When cleavage along a (0001) plane decorated with H interstitials in Co (No. 194) (38.25 H atoms/nm² (2 per primitive in-plane cell), charge-neutral supercell, cleaved between atomic layers 1.98 Å apart) is calculated with GGA-PBEsol, the maximum local magnetic moment at a rigid opening of 0.25 Å is 1.65 μ_B, the maximum local magnetic moment at a rigid opening of 0.45 Å is 1.65 μ_B, the maximum local magnetic moment at a rigid opening of 0.65 Å is 1.65 μ_B, the maximum local magnetic moment at a rigid opening of 0.9 Å is 1.65 μ_B, the maximum local magnetic moment at a rigid opening of 1.4 Å is 1.64 μ_B and the maximum local magnetic moment at a rigid opening of 2.2 Å is 1.65 μ_B. When the reaction Al* + F* + Sn(acac)2(g) → Al(acac)* + SnF(acac)(g) at a top Al atom (originally bonded to 5 F) on alpha-AlF₃(112̄0) (1.39 nm² slab cell) is calculated with HSE06-D3(BJ)//r2SCAN+rVV10 (remark: not checked against measurements), the energy of reaction for ligand uptake is -1.74 eV. When an In atom (bonded to 6 O; 2.74 Å from the defect) at interstitial H (charge -1; as a hydroxyl; nearest metals In at 2.6 Å, Zn at 2.7 Å, In at 2.7 Å, In at 2.7 Å and In at 2.8 Å) in amorphous In-Ga-Zn oxide (In:Ga:Zn = 2:1:2) is calculated with HSE06 on r2SCAN geometries (remark: such values missed their lab check, which had only other elements; a learned potential made the glass; it may ionize in a larger cell; metals trap two of the electrons, and in HSE06 such forms are almost never as stable as charge +1; includes a lasting rearrangement of the glass), the ¹¹⁵In quadrupole coupling C_Q (eQV_zz/h) is -202 MHz. When the gas-phase dissociative ionization e⁻ + VCp → V⁺ + Cp + 2 e⁻ is calculated with CCSD(T)//ωB97X-D3(BJ) (remark: not checked against measurements), the thermodynamic energy threshold E_thr at 0 K is 10.58 eV. We ran rev-vdW-DF2 on SiH₂I₂ adsorbed on the (110) facet of Mo₃Si with Si as the terminating layer (remark: some starts fell apart, so it may be short-lived) and found that its closest Si(ads)–Mo(surf) contact is 2.57 angstrom, its shortest adsorbate-surface Si-Si bond length is 2.70 angstrom, its closest H(ads)–Mo(surf) contact is 1.83 angstrom, its iodine–silicon bond length in the adsorbate is 2.54 angstrom and its silicon–hydrogen bond length in the adsorbate is 1.70 angstrom. When the reaction O-AlMeCl* + H2O + H2O → O-AlCl(OH)* + CH4 + H2O (co-reactant's ligand exchange; following O-H* + AlMe2Cl → O-AlMeCl* + CH4; the grafted Al is bonded to one O and one OH of the surface) on hydroxylated α-cristobalite SiO₂(101) with 4.9 single silanols per nm² (in-plane supercell area 1.63 nm²) is calculated with RPBE//r2SCAN+rVV10 (remark: r2SCAN+rVV10 missed its lab check on barriers), the activation barrier relative to the adsorbed state is 1.11 eV, the apparent activation energy (TS relative to the separated reactants) is 0.00 eV, the backward barrier from the adsorbed products is 1.84 eV and the effective energy barrier including the desorption step (largest climb from any state to any later state) is 1.21 eV. We ran LAK on D022 Al₃Ti (TiAl3 prototype, Pearson symbol tI8) (remark: not checked against measurements) and found that its G/A (ballistic) across (001) is 0.501 ×10¹⁵ S/m², its G/A (ballistic) across (100) is 0.551 ×10¹⁵ S/m², its G/A (ballistic) across (110) is 0.495 ×10¹⁵ S/m², its G/A (ballistic) across (101) is 0.546 ×10¹⁵ S/m², its G/A (ballistic) across (111) is 0.506 ×10¹⁵ S/m² and its ballistic conductance per area, mean over all planes is 0.526 ×10¹⁵ S/m². When CH₃C on the mixed aluminum/rhodium-terminated RhAl (110) surface is calculated with rev-vdW-DF2, the closest C(ads)–Rh(surf) contact is 1.96 angstrom, the d(C–C) in the adsorbate is 1.48 angstrom and the longest C-H bond length in the adsorbate is 1.11 angstrom. When interstitial K in wurtzite GaN (P63mc) (in the lowest form on its migration path) is calculated with GGA-PBEsol (remark: not checked against measurements), the defect relaxation volume in charge state +1 at E_F = E_VBM is 22.5 Å3 and the defect relaxation volume in charge state +1 at E_F = E_CBM is 28.1 Å3. We ran r²SCAN on an O atom (bonded to 1 In, 1 Ga and 2 Zn; 3.20 Å from the defect) at an O vacancy (charge 0; the missing O was bonded to 2 In, 1 Ga and 1 Zn; nearest metals Ga at 1.4 Å, In at 2.0 Å, Zn at 2.5 Å, In at 2.7 Å and Zn at 3.2 Å) in InGaZnO₄ (amorphous) (remark: not checked against measurements; a learned potential made the glass; with the core hole its sign may differ) and found that its initial-state contribution to the O 1s binding energy shift from the average over O atoms in the defect-free film is -0.20 eV and its initial-state O 1s core-level binding energy shift relative to the same atom in the defect-free structure is -0.23 eV. We ran a collision-limit estimate on ωB97M-V//PBE0-D3(BJ) with Lindemann falloff on the gas-phase reaction SiCl3I → SiCl3 + I (remark: not checked against measurements) and found that its common logarithm of an upper bound to k in s⁻¹ at 300 °C, N₂ bath gas at 100 Pa is -11.4. We ran r2SCAN-D4//PBE0-D3(BJ) on the gas-phase reaction Sn(NMe2) → Sn + NMe2 (remark: not checked against measurements; spin-orbit coupling is treated only roughly) and found that its BDE at 298 K is 224.6 kJ mol⁻¹. When a capacitor at V = 0 (film: wurtzite GaN (0001), both electrodes: HfN (111) with N termination) (film: 8 cation layers, single domain, electrodes: cubic (B1) HfN strained to film, interfaces: abrupt) is calculated with RPBE on r2SCAN+rVV10 geometries (remark: the same calculation in r2SCAN+rVV10 missed its lab check; an electrode reconstructed; sensitive to the k-mesh; a band edge is near the Fermi level in r2SCAN+rVV10, so carriers may spill into the film; includes any change in the interface's bonding), the change in electron Schottky barrier height on polarization reversal (P away from minus toward the electrode) is -0.34 eV. We ran r2SCAN ΔSCF on r2SCAN+rVV10 geometries on a C atom (bonded to 2 H and 2 C; one of 2 alike) of intact adsorbed Ru(EtCp)2 on bare (111)-oriented iridium surface (surface coverage 0.98 nm⁻²) (remark: not checked against measurements; partly dissociated, with a bond stretched by over 18%; at best metastable, as a reacted form is lower; the hole is probably overscreened in this small cell; a charge-transfer final state, so the main line may lie higher) and found that its core-level C 1s binding-energy shift (relative to C bonded to 2 H and 2 C in gaseous Ru(EtCp)2, after adding the adsorbate-free surface's work function) is 0.85 eV and its final-state (screening) part of the C 1s shift (relative to C bonded to 2 H and 2 C in gaseous Ru(EtCp)2, after adding the adsorbate-free surface's work function) is -1.16 eV. When the gas-phase dissociative electron attachment e⁻ + SiClI2 → SiClI⁻ + I is calculated with r2SCAN-D4//ωB97X-D3(BJ) (remark: not checked against measurements), the thermodynamic energy threshold E_thr at 0 K is 0.11 eV. We ran HSE06+rVV10 on r2SCAN+rVV10 geometries on single Sb atom on suspended graphene with a hexavacancy (one C6 ring missing) whose 6 rim atoms are each saturated with one F (remark: not checked against measurements; a trap on the path costs more to leave; the highest hop lies on one face, not in the crossing; assumes that the spin changes freely) and found that its through-sheet diffusion barrier from where the atom lands is 1.84 eV. When Hf₀.₂₅Zr₀.₇₅O₂:Sc (Pca2₁, 6.25% cation-site substitution, 1.56% of O sites vacant for charge balance) (σ = 0, Zr₂₃Hf₇Sc₂O₆₃ SQS (one configuration), monodomain, direction 1 = longest axis, direction 3 = +P defined from the fluorite structure) is calculated with DFT-LDA (remark: not checked against measurements), the elastic modulus C11 is 393 GPa, the elastic modulus C22 is 390 GPa, the elastic modulus C33 is 384 GPa, the elastic modulus C23 is 135 GPa, the elastic modulus C13 is 130 GPa and the elastic modulus C12 is 164 GPa. We ran r2SCAN+rVV10 on a 6-atom In cluster on Ru(0001) (lowest form found, unreacted with the surface) (remark: this method missed its lab check; a larger cell may hold a lower, longer shape; the program warned about an electronic state) and found that its energy released per atom when isolated adatoms aggregate into the cluster (positive if exothermic) is 0.17 eV and its dissociation energy for loss of one atom as an isolated adatom is 0.39 eV. When interstitial O in amorphous In-Ga-Zn oxide (In:Ga:Zn = 1:4:1) (at a site where it rests at charge 0 as a peroxide ion, with O bonded to Ga at 1.84 Å, Zn at 2.04 Å, and O bonded to In at 2.22 Å, Ga at 2.28 Å, Fermi level at the conduction band minimum, against ½O2) is calculated with HSE06 (relaxed in HSE06) (remark: a learned potential made the glass; not checked against measurements, and a related check on crystals missed; one site in one model; includes a lasting rearrangement of the glass), the formation energy at charge 0 is 1.14 eV and the formation energy at charge -2 is -2.04 eV. We ran scalar-relativistic MP2 on an isolated pair of neutral Zr and Ba atoms (lowest electronic state found, classical scattering by the repulsive part of the potential, by centre-of-mass energy) (remark: not checked against measurements; less sure, as one determinant describes the pair poorly) and found that its transport cross section at 100 eV is 5.80 Å², its transport cross section at 300 eV is 3.63 Å², its transport cross section at 1000 eV is 1.94 Å² and its transport cross section at 3000 eV is 1.04 Å². We ran CCSD(T)//ωB97X-D3(BJ) on the gas-phase dissociative ionization e⁻ + W(NMe2) → W + NMe2⁺ + 2 e⁻ (remark: not checked against measurements; includes a large, rough spin-orbit shift; a ground state's spin is unsure; the ion is taken intact, though it has a lower isomer) and found that its thermodynamic energy threshold E_thr at 0 K is 12.51 eV. We ran ωB97M-V/SMD//B3LYP-D4 on the third transition state in the aqueous cleavage of the Si-Ge bond of Si(OSiH3)3-GeH3 (a cluster model of SiGe under its native oxide) by HF2⁻ (3 further explicit waters, etchant at 1 mol/L, associative path; at this point: 2 H transfers) and found that its central Si atomic charge (IAO) is 1.99 e and its q_IAO(leaving Ge) is -0.18 e. We ran HSE06-D3(BJ) on r2SCAN+rVV10 geometries on a bilayer van der Waals heterostructure of SnSe₂ on GaSe with parallel AbbA CaB stacking (stacking listed bottom to top, anions in uppercase, layers strained to a common in-plane lattice constant) (remark: not checked against measurements) and found that its electrostatic potential difference (vacuum above minus vacuum below) is 0.2 mV. When gaseous SiCl2 is calculated with ωB97X-D3(BJ), the dipole moment μ is 0.89 D. We ran RPBE on rescaled r2SCAN geometries on B trapped at a vacancy of Rh in RhSi (Pnma) (remark: not checked against measurements) and found that its log₁₀(N_vac/N_host) for a trapped B fraction of 0.5 at T = 100 °C is -7.9, its log₁₀(N_vac/N_host) for a trapped B fraction of 0.5 at T = 400 °C is -4.7 and its log₁₀(N_vac/N_host) for a trapped B fraction of 0.5 at T = 800 °C is -3.1. We ran PW6B95-D3(BJ)//ωB97X-D3(BJ) on the bimolecular oxidative-addition reaction between RhCl(CO)(g) and SiH₄(g) producing RhH(SiH₃)Cl(CO)(g) (remark: the same calculation in ωB97M-V missed its lab check on activation energies) and found that its H(TS) − H(separated reactants) at 298 K on the triplet (S = 1) surface is 58.3 kJ mol⁻¹. When the reaction RuF* + H* → Ru* + HF* on Ru/Si-terminated CsCl-type RuSi(110) is calculated with r2SCAN+rVV10//rev-vdW-DF2 (remark: this method puts whole depositions too far uphill), the surface reaction energy ΔE, each adsorbate in its own cell is 0.95 eV. When the 30° Shockley partial dislocation on the basal plane in ZnO (No. 186) (Burgers vector 1/3⟨1-100⟩, line along ⟨11-20⟩, glide plane (0001), core structure: glide set, unreconstructed, dipole array with cores 15 Å apart) is calculated with r²SCAN (remark: not checked against measurements), the smallest bond angle in the oxygen-core dislocation structure is 89 °, the upper limit of the bond-angle range at the O core is 134 °, the lower bound of the signed atomic volume change (Voronoi, vs. bulk) at the oxygen core is -2.6 % and the max. ΔV/V_bulk of the atomic Voronoi cells at the O core is 10.1 %. We ran HSE on Mo-site Pt in free-standing 2H-MoTe₂ single layer (remark: may be a broken-symmetry spin state; such sites, shapes and spins missed their lab check) and found that its total spin magnetisation (q = -2) is 0.0 μ_B. When the gas-phase ion-pair formation e⁻ + PhSH → Ph⁺ + SH⁻ + e⁻ (parent molecule: benzenethiol) is calculated with r2SCAN-D4//ωB97X-D3(BJ) (remark: not checked against measurements), the thermodynamic energy threshold E_thr at 0 K is 9.56 eV. When Ag_Ga in beta-Ga₂O₃ (No. 12) (lowest formation energy configuration for each q) is calculated with DD-r2SCAN (remark: not checked against measurements), the defect relaxation volume in charge state -1 at E_F = E_VBM is 10.0 Å3 and the defect relaxation volume in charge state -1 at E_F = E_CBM is 2.9 Å3. We ran optB88-vdW//rev-vdW-DF2 on a SiH₂ surface species on ScSi(010) with Sc and Si in the topmost layer (axis lengths c < a < b) (remark: the same calculation in rev-vdW-DF2 missed its lab check; the program warned about an electronic state) and found that its E_form using SiH₄ gas and H₂ gas as references is -0.69 eV.